compound; symmetry; case; method; result
Zr₆RhAl₂; P6̄2m; -; vdW-DF-cx; density of states within about 0.4 eV of the Fermi level 1.035 states/eV per atom
RhIn₄; P4/mmm; (001) facet, thickness t = 6.0 Å; DFT-HSE06; density of states within about 0.2 eV of the Fermi level 0.765 states/eV per atom